First-principles data

wurtzite CdS, Li_Cd defect by HSE06 => distance between Li and its nearest neighbor S in the +1 charge state 2.30 Å, distance of the Li atom from the lattice site, charge +1 0.46 Å